Q: What does r2SCAN give for an O atom (bonded to 3 Ga; 3.48 Å from the defect) at an O vacancy holding two H (charge +2; as one H on metal and a hydroxyl; the missing O was bonded to 3 Ga; nearest metals Ga at 1.8 Å, Ga at 1.9 Å, Ga at 2.2 Å, Ga at 3.4 Å and Ga at 3.7 Å) in amorphous ternary oxide containing gallium and zinc in a mole ratio of 5 to 1 (remark: such values missed their lab check; a learned potential made the glass)?
A: The ¹⁷O quadrupolar coupling constant C_Q is 3.53 MHz and the quadrupole asymmetry parameter η is 0.71.

Q: What does LAK on r2SCAN geometries give for an O atom (neighbours Ga at 1.86 Å (which has 4 O), In at 2.15 Å (6 O), In at 2.16 Å (5 O); 2.57 Å from the defect) at interstitial H (charge -1; as H on metal; nearest metals Zn at 1.7 Å, Ga at 1.7 Å, Ga at 3.1 Å, In at 3.4 Å and In at 3.4 Å) in InGaZnO4 in the amorphous state (remark: such values missed their lab check; a learned potential made the glass; usually not the lowest form at this charge; includes a lasting rearrangement of the glass)?
A: The ¹⁷O quadrupolar coupling constant C_Q is 3.60 MHz and the quadrupole asymmetry parameter η is 0.44.

Q: What does LAK on r2SCAN geometries give for an O atom (bonded to 2 In and 2 Ga; to 3 In and 1 Ga without the defect; 3.42 Å from the defect) at an O vacancy (charge 0; the missing O was bonded to 3 In and 1 Ga; nearest metals In at 1.7 Å, In at 2.0 Å, Ga at 2.2 Å, In at 2.7 Å and Ga at 3.3 Å) in amorphous ternary oxide containing indium and gallium in a mole ratio of 2 to 1 (remark: such values missed their lab check; a learned potential made the glass; includes a lasting rearrangement of the glass)?
A: The ¹⁷O quadrupolar coupling constant C_Q is -2.01 MHz.

Q: What does HSE06 on r2SCAN geometries give for an O atom (bonded to 2 In and 2 Zn; 3.78 Å from the defect) at interstitial H (charge -1; as a hydroxyl; nearest metals Zn at 2.3 Å, Ga at 2.3 Å, Zn at 2.6 Å, Zn at 2.7 Å and In at 2.7 Å) in amorphous In-Ga-Zn oxide (In:Ga:Zn = 4:2:3) (remark: such values missed their lab check; a learned potential made the glass; metals trap two of the electrons, and in HSE06 such forms are almost never as stable as charge +1)?
A: The ¹⁷O quadrupolar coupling constant C_Q is 1.50 MHz.

Task: estimate the LAK on r2SCAN geometries result for an O atom (bonded to 1 In and 2 Ga; 2.63 Å from the defect) at an O vacancy holding one H (charge -1; as H on metal; the missing O was bonded to 1 Ga and 2 Zn; nearest metals Zn at 1.6 Å, Zn at 1.9 Å, Ga at 2.0 Å, Zn at 2.9 Å and Ga at 3.3 Å) in amorphous In-Ga-Zn oxide (In:Ga:Zn = 1:1:2) (remark: such values missed their lab check; a learned potential made the glass; it may ionize in a larger cell; metals trap two of the electrons, and in HSE06 such forms are almost never as stable as charge +1).
Answer: ¹⁷O quadrupolar coupling constant C_Q 4.69 MHz

Task: estimate the HSE06 on r2SCAN geometries result for an O atom (bonded to 1 In and 2 Zn at 1.92 to 2.05 Å) in amorphous InGaZnO_x (In/Ga/Zn molar ratio 1/3/2) (defect-free, quenched sample 7) (remark: such values missed their lab check; a learned potential made the glass).
Answer: ¹⁷O quadrupolar coupling constant C_Q -3.69 MHz

Task: estimate the HSE06 on r2SCAN geometries result for an O atom (bonded to 1 In and 3 Zn at 1.97 to 2.14 Å) in amorphous ternary oxide containing indium and zinc in a mole ratio of 1 to 3 (defect-free, quenched sample 3) (remark: such values missed their lab check; a learned potential made the glass).
Answer: ¹⁷O quadrupolar coupling constant C_Q -2.34 MHz

Q: What does LAK on r2SCAN geometries give for an O atom (bonded to 3 In; 3.31 Å from the defect) at interstitial H (charge +1; as a hydroxyl; nearest metals Ga at 2.4 Å, In at 2.7 Å, Ga at 2.8 Å, In at 2.9 Å and In at 3.1 Å) in amorphous ternary oxide containing indium and gallium in a mole ratio of 1 to 1 (remark: such values missed their lab check; a learned potential made the glass; includes a lasting rearrangement of the glass)?
A: The ¹⁷O quadrupolar coupling constant C_Q is 3.49 MHz.

Task: estimate the HSE06 on r2SCAN geometries result for an O atom (bonded to 2 In and 1 Zn; 2.79 Å from the defect) at an O vacancy (charge 0; the missing O was bonded to 1 In, 1 Ga and 1 Zn; nearest metals Ga at 1.5 Å, Zn at 1.7 Å, In at 2.4 Å, Zn at 3.2 Å and In at 3.7 Å) in amorphous InGaZnO_x (In/Ga/Zn molar ratio 5/1/6) (remark: such values missed their lab check; a learned potential made the glass).
Answer: ¹⁷O quadrupolar coupling constant C_Q 5.55 MHz

Task: estimate the r2SCAN result for an O atom (bonded to 4 In; 2.45 Å from the defect) at interstitial H (charge -1; as H on metal; nearest metals In at 1.9 Å, In at 2.0 Å, In at 2.8 Å, In at 2.8 Å and In at 3.3 Å) in amorphous In2O3 (remark: such values missed their lab check; a learned potential made the glass; usually not the lowest form at this charge).
Answer: ¹⁷O quadrupolar coupling constant C_Q -2.83 MHz and quadrupole asymmetry parameter η 0.47

Task: estimate the r2SCAN with semicore states result for an O atom (bonded to 4 In at 2.10 to 2.45 Å) in amorphous InGaZnO_x (In/Ga/Zn molar ratio 10/1/1) (defect-free, quenched sample 4) (remark: such values missed their lab check; a learned potential made the glass).
Answer: ¹⁷O quadrupolar coupling constant C_Q 2.50 MHz

Q: What does r2SCAN give for an O atom (bonded to 1 Ga and 2 Zn; 3.87 Å from the defect) at interstitial H (charge +1; as a hydroxyl; nearest metals Ga at 2.4 Å, Zn at 2.4 Å, Zn at 2.6 Å, Ga at 3.2 Å and Zn at 3.4 Å) in amorphous In-Ga-Zn oxide (In:Ga:Zn = 1:3:6) (remark: such values missed their lab check; a learned potential made the glass)?
A: The ¹⁷O quadrupolar coupling constant C_Q is 4.05 MHz and the quadrupole asymmetry parameter η is 0.59.